DFT results

A surface N atom (bonded to H and Si, and to V of the adsorbate; donating an H bond to N; level with the adsorbate-free surface's top heavy atom) beside the adsorbed product of the step N-H* + VO(OiPr)3 → N-VO(OiPr)2* + iPrOH on β-Si3N4(0001) termination carrying 6.0 NH2 + 6.0 NH per nm² (coverage 0.67 × 10¹⁴ cm⁻²) was studied in r2SCAN ΔSCF on r2SCAN+rVV10 geometries (remark: its lab check passed, but had no case like this; the product may have lower forms), where its N 1s core-level binding energy (CLBE, from the surface's pre-adsorption vacuum level, aligned to one measured peak) equals 401.01 eV, its ΔBE(N 1s) vs. the substrate peak equals 0.59 eV, its N 1s core-level shift excluding final-state screening, relative to the same line of the substrate equals 0.75 eV and its N 1s core-level shift from the substrate line (final-state part only) equals -0.16 eV.
A surface N atom (bonded to 3 Al, and to Ta of the adsorbate; 0.2 Å above the adsorbate-free surface's top heavy atom) beside reacted Ta(NMe2)5 (split into C8H24N4Ta (on Al and N) and C2H6N (on Al)) on bare (10-10) face of AlN (coverage 0.59 × 10¹⁴ cm⁻²) was studied in HSE06 ΔSCF on r2SCAN+rVV10 geometries (remark: its lab check passed, but had no case like this; other products may be lower), where its N 1s core-level binding energy (CLBE, from the surface's pre-adsorption vacuum level, aligned to one measured peak) equals 402.21 eV and its ΔBE(N 1s) vs. the substrate peak equals 1.09 eV.
A surface N atom (bonded to 2 H and Hf, and to Hf of the adsorbate; donating an H bond to O; 0.6 Å above the adsorbate-free surface's top heavy atom) beside reacted Hf(NMe2)4 (turned into C8H25HfN4 (with H from the slab, on N and O)) on aminated (001) surface of monoclinic HfO2 with 3.8 bridging NH2 and 3.8 bridging OH groups per nm² (coverage 0.95 × 10¹⁴ cm⁻²) was studied in r2SCAN ΔSCF on r2SCAN+rVV10 geometries (remark: its lab check passed, but had no case like this; the surface is metastable, as it has a lower form; other products may be lower), where its N 1s core-level binding energy (CLBE, from the surface's pre-adsorption vacuum level, aligned to one measured peak) equals 402.10 eV.